First-principles data

La3Bi5O12 in No. 217, (110)-oriented surface by r2SCAN → surface energy 0.7 J/m²
body-centered tetragonal indium, (103)-oriented surface by r2SCAN → surface energy 0.4 J/m² [experiment: In (I4/mmm): mean surface energy 0.674 J/m² (high temperature, near melting point)]